Calculated properties

Q: What does r2SCAN+SOC give for TaNbMo8 [Cmmm]?
A: The electronic density of states near the Fermi level (within about 0.4 eV) is 0.477 states/eV per atom and the enthalpy of mixing ΔH<sub>mix</sub> from the I4/mmm end members TaMo<sub>4</sub> and NbMo<sub>4</sub> is 0.278 meV atom⁻¹.

Q: What does BLYP give for RbK₃Zn₂Se₄ (rubidium potassium zinc selenide) [Cm] (remark: doubtful: it includes the strain energy of another functional's geometry)?
A: The E<sub>form</sub> is -1.10 eV atom⁻¹.

Task: estimate the DFT (r2SCAN) result for Ge<sub>2</sub>SO<sub>3</sub> [P2<sub>1</sub>].
Answer: volume 17.3 Å³ per atom

Q: What does PET-MAD-S 1.6+D3(BJ) (machine-learned potential) give for InGa4BSb6 [P3m1]?
A: The lowest zone-centre optic mode frequency (negative when imaginary) is 27.80 1/cm.